Calculated properties

At the DFT-PBEsol level, AlGa3O6 (#8) (+3.6% uniaxial strain parallel to [100]) (remark: doubtful) shows a hole effective mass m_h* harmonically averaged over directions of 3.422 m_0. At the PBE+U level, AlGaCu2O4 (#164) (remark: doubtful) shows a hole effective mass m_h* harmonically averaged over directions of 2.785 m_0. According to DFT-PBE, GeHf3O8 (P312) (remark: doubtful) has a hole effective mass m_h* harmonically averaged over directions of 2.892 m_0. At the DFT-PBEsol level, CdMnTe2 (Cm) (+1.5% uniaxial strain along [010]) (remark: doubtful) shows a hole effective mass m_h* harmonically averaged over directions of 0.374 m_0.